First-principles data

| Compound | Symmetry | Case | Method | Remark | Result |
|---|---|---|---|---|---|
| Si$_4$C$_3$Ge | Amm2 | Sb-on-Ge substitution (SbGe), 1/4 substitution | DFT-r2SCAN | - | density of states within about 0.4 eV of the Fermi energy 0.088 states/eV per atom |
| ZrBrCl | P4/nmm | - | DFT-PBE | doubtful | density of states within about 0.4 eV of the Fermi energy 1.286 states/eV per atom |
| V$_2$ZrCN$_2$ | P3m1 | - | optB88-vdW | - | density of states within about 0.4 eV of the Fermi energy 0.667 states/eV per atom |
| Na$_6$GeSe | P$\bar{6}$m2 | neutral Na vacancy (VNa) (3-fold site), calculated in a cell of 24 atoms | DFT-PBE | - | density of states within about 0.4 eV of the Fermi energy 0.217 states/eV per atom |
| MoTaN$_2$ | P$\bar{3}$m1 | neutral N vacancy (VN), calculated in a cell of 36 atoms | BLYP | - | density of states within about 0.4 eV of the Fermi energy 0.399 states/eV per atom |
| rutile VO2 | P42/mnm | Ta substituting for V, 1 in 8 | DFT-r2SCAN | - | density of states within about 0.4 eV of the Fermi energy 0.384 states/eV per atom; spin polarization P close to the Fermi level 99.69 %; total magnetization of the cell 8 μB; maximum spin magnetic moment on a single atom 1.308 μB |
| MoTiSe$_2$Te$_2$ | P$\bar{6}$m2 | As-on-Se substitution (AsSe), -0.8% biaxial strain in the (0001) plane (indexed on the ordered cell), 1 in 8 | DFT (LDA) | doubtful: the average over energy may be far from the value at the Fermi level itself, and can even change the other way | density of states within about 0.4 eV of the Fermi energy 0.622 states/eV per atom |
| TaMoCo6 | P-6m2 | Ni substituting for Co (site 2 of 2), 1 in 18 | DFT-PBE | - | density of states within about 0.4 eV of the Fermi energy 0.899 states/eV per atom; spin polarization P close to the Fermi level -5.90 %; total magnetization of the cell 4.245 μB; maximum spin magnetic moment on a single atom 0.320 μB |
| Al$_3$Hf$_2$ | Fdd2 | - | DFT-r2SCAN | - | density of states within about 0.4 eV of the Fermi energy 0.467 states/eV per atom |
| rutile iridium(IV) oxide | - | neutral O vacancy (VO), calculated in a cell of 24 atoms | DFT-PBEsol | - | density of states within about 0.4 eV of the Fermi energy 0.469 states/eV per atom |
| Li$_3$Sr | Fm$\bar{3}$m | - | DFT-PBEsol | - | density of states within about 0.4 eV of the Fermi energy 0.784 states/eV per atom; shear modulus (VRH average) 1.47 GPa; E$_{VRH}$ 4.25 GPa; highest zone-center phonon frequency of the computed cell 248.9 1/cm; bulk resistivity × MFP, directional mean 12.89 10⁻¹⁶ Ω m²; Hill-averaged Poisson ratio 0.446 |
| Ni$_7$Si$_4$ | P$\bar{6}$m2 | Ga-on-Si substitution (GaSi) (11-fold site), with 25% gallium | LAK | doubtful: the average over energy may be far from the value at the Fermi level itself, and can even change the other way | density of states within about 0.4 eV of the Fermi energy 0.529 states/eV per atom |